{"formula": "monoclinic HfO2", "sg": "P21/c", "case": "B on Hf's site, charge 0, spin 1/2, about C1 symmetry, nucleus: O with 3 Hf at 2.11 to 2.23 Å and 1 O at 2.19 Å, with the most spin", "xc": "r²SCAN on HSE06 geometries", "nuclear quadrupole coupling constant of ¹⁷O [MHz]": -9.76, "Voronoi atomic spin population ρ [electrons]": 0.617}
{"formula": "α-quartz SiO2", "sg": "#154", "case": "Sn-on-Si substitution complexed with a vacant O site (Sn_Si–Vac_O), charge -1, spin 1/2, about C1 symmetry, nucleus: O with 1 Si at 1.58 Å and 1 Sn at 2.02 Å, 2.02 Å from the atom with the most spin", "xc": "r²SCAN on HSE06 geometries", "nuclear quadrupole coupling constant of ¹⁷O [MHz]": -4.16, "Voronoi atomic spin population ρ [electrons]": 0.026}
{"formula": "α-Al2O3", "sg": "R-3c", "case": "La on Al's site, charge +1, spin 1/2, about C1 symmetry, nucleus: O with 4 Al at 1.84 to 1.99 Å, 2.75 Å from the atom with the most spin", "xc": "r²SCAN on HSE06 geometries", "nuclear quadrupole coupling constant of ¹⁷O [MHz]": 2.08, "Voronoi atomic spin population ρ [electrons]": 0.029}